First-principles data

Calculations on the solute element Mn at the (100)-oriented free surface of Cu (space group Fm-3m) ((9 -1 1) vicinal without reconstruction, Mn adatoms on 11.4 Å wide terraces separated by steps running along [011], Mn–Mn spacing 7.6 Å parallel to the steps) with RPBE on rescaled PBEsol geometries yield a magnetic moment of Mn of 4.2 μB. With optB86b-vdW on r2SCAN geometries, we obtain for interstitial Mn diffusion in TiC (space group Fm-3m) a magnetic moment of Mn (in the lowest state) of 0.85 μB. With optB86b-vdW on r2SCAN geometries, we obtain for vacancy-mediated migration of Mn in Ti2N (space group P42/mnm) (substituting for Ti, as a complex with a vacant Ti site) a magnetic moment of Mn (in the lowest state) of 1.85 μB.